compound & symmetry & case & method & remark & result \\
\hline
ordered Ga$_{0.6}$Al$_{0.4}$As$_{0.8}$Sb$_{0.2}$ & Cm & (010) face, 4.1 Å thick film & HSE06 & - & electron affinity 3.45 eV \\
Al1 Sn2 Zr5 & C2/c & neutral antisite zirconium on the aluminum sublattice (ZrAl), 32-site supercell, all Δμ = 0 relative to the elemental phases & HSE06 & doubtful: it includes the strain energy of another functional's geometry & E$_f$ 2.86 eV \\
As2 Ga3 P1 & C222$_1$ & (110) face, 15.9 Å thick film & PBEsol & - & electron affinity 4.12 eV \\
LiNbO3-type ZnTiO3 & R3c & Ag substituting for Zn, 12.5% Ag & r2SCAN & - & total magnetization of the cell 1 Bohr magnetons; largest local magnetic moment (spin contribution) 0.417 Bohr magnetons \\
Mg3 O8 V2 & Cmce & ruthenium incorporated on the vanadium sublattice ($\mathrm{Ru_{V}}$), 1 out of 4 & r2SCAN & - & substitutional energy 7.34 eV \\
ordered CsCaP$_{0.5}$As$_{0.5}$ & P4mm & - & r2SCAN+D4 & - & calculated max. energy gap near E$_F$ 1.937 eV; calculated energy gap between occupied and unoccupied states 1.937 eV \\
Lu2 O5 Zr1 & Cmcm & (010) face, 10.9 Å thick film & r2SCAN+D3(BJ)-ATM & - & γ$_{surf}$ 1.43 J/m² \\
S2 Sc5 Se2 Si1 & C2/m & - & SCAN & - & mean density of states in a window of roughly ±0.4 eV centred on E$_F$ 0.437 states/eV per atom \\